First-principles data

HSE06 gives barium strontium cadmium antimonide (BaSr₃Cd₂Sb₄) in Cm, no. 8 a volume of 35 Å³ per atom.